We ran one-shot HSE06 on r²SCAN+rVV10 orbitals and geometries on a freestanding (111)-oriented HfO₂ thin film 5 cation layers thick, cut from the ferroelectric orthorhombic Pca2_1 phase (polar axis c, with 2 × (F⁻ added on the positive face and O replaced by F on the negative face) per 45 Å² cell) (remark: not checked against measurements; the k-mesh can miss a band edge) and found that its EA (bulk band edge, positive polar face) is 1.05 eV and its electron affinity from the bulk CBM at the negative polar surface is 1.00 eV.